{"formula": "gas-phase ion-pair formation e⁻ + W(CO)4(NCMe) → W(CO)3(NCMe)⁻ (rearranged) + CO⁺ + e⁻", "case": "NCMe: acetonitrile", "xc": "r²SCAN-D4//ωB97X-D3(BJ)", "remark": "not checked against measurements", "0 K thermochemical limit for the reaction [eV]": 13.66}
{"formula": "gas-phase dissociative electron attachment e⁻ + RhCp(NCMe) → RhCp⁻ + MeCN", "case": "NCMe: acetonitrile", "xc": "r²SCAN-D4//ωB97X-D3(BJ)", "remark": "not checked against measurements", "0 K thermochemical limit for the reaction [eV]": 1.13}